{"compound": "Si(001)-(2×1) slab with the remaining surface sites passivated by hydrogen", "system": "band of the symmetric Si-H stretch of SiH2 bonded to Cl and Sn (one mode per cell) at the reacting site after the step SiH2Cl2(g) → SiH2Cl* + Cl* (at the two atoms of one dimer (bare Si and bare Sn)), 2.4 nm² cell", "method": "rev-vdW-DF2", "remark": "the product may have lower forms", "harmonic vibrational frequency [cm-1]": 2131}
{"compound": "α-cristobalite SiO2(101) with 4.9 single silanols per nm²", "system": "band of the bend of OH bonded to Hf and Si (one mode per cell) at the reacting site after the step Hf-O-H* + ZrCl4 → Hf-O-ZrCl3* + HCl (earlier: HfCl4 binds at O-H and loses Cl as HCl, then H2O replaces the grafted group's Cl with OH, releasing HCl (three times)), 1.6 nm² cell", "method": "rev-vdW-DF2", "remark": "such values missed their lab check in r2SCAN+rVV10; the product may have lower forms", "harmonic vibrational frequency [cm-1]": 1091}
{"compound": "α-Al₂O₃", "system": "C–Ca defect pair (C(Al)–Ca(Al)), charge -2, C1 symmetry, local vibrational mode: the highest of 2, mainly a stretch of O-C", "method": "HSE06 at r2SCAN's lattice", "remark": "its lab check passed, but had no case like this", "harmonic frequency [cm-1]": 1332}
{"compound": "hydroxylated monoclinic HfO₂(1̄11) slab carrying 2.3 bridging and 2.3 terminal OH groups per square nanometer", "system": "band of the skeletal bend at C bonded to C and three F (mixed with the skeletal bend at C bonded to C and two O; the 3rd highest in wavenumber of 4 such; 3 modes per cell) at the reacting site after the step OH* + CF3COOH → O2CCF3* + H2O, 1.3 nm² cell", "method": "PBEsol", "remark": "such values missed their lab check in r2SCAN+rVV10; the product may have lower forms", "harmonic vibrational frequency (intensity-weighted average) [cm-1]": 473}
{"compound": "β-Si₃N₄", "system": "C–P defect pair (C(Si)–P(Si)), charge 0, C1 symmetry, local vibrational mode: the 3rd highest of 4, mostly of atoms other than the defect's P and C, in a phonon gap", "method": "r²SCAN", "remark": "its lab check passed, but had no case like this", "harmonic frequency [cm-1]": 817, "harmonic LVM frequency for ¹⁵N instead of ¹⁴N at one nitrogen located 1.46 Å from the defect carbon [cm-1]": 804}